formula; symmetry; case; theory; result
monoclinic VTiO₄; Cm; (010) facet, outermost layer VTiO4, subsurface VTiO4; r2SCAN+U; "energy of occupied surface states above the valence band maximum 0.70 eV; average surface stress (fxx + fyy)/2 (positive in tension) 0.6 N/m"
tetragonal AlGaTeO₆; P4₂nm; (110) facet, outermost layer 3 O, subsurface Ga₂Al₂Te₂O₆; r2SCAN; "energy of occupied surface states above the valence band maximum 1.14 eV; energy separation of unfilled surface states below the conduction-band bottom 1.00 eV; average surface stress (fxx + fyy)/2 (positive in tension) 0.9 N/m"